Calculated properties

Crystal & System & Functional & Remark & E$_{sol}$ (vs. free gas, < 0 if bound) [eV] & Zero-point energy (ZPE) contribution to the energy of solution [eV] \\
\hline
SiO$_2$ with an amorphous structure & one Kr atom, guest in the most stable position of one cell, its centre 3.54 Å from the nearest atom of the empty glass, nearest guest–host pair Kr–O at 3.55 Å & r2SCAN+rVV10 & not checked against measurements; a learned potential made the glass & -0.36 & 0.01 \\